Calculated properties

[PET-MAD-S 1.6+D3(BJ) (machine-learned potential)] HfO6SnSr2 [#87], Al incorporated on the Sn sublattice, 1 in 4: substitution energy = -1.84 eV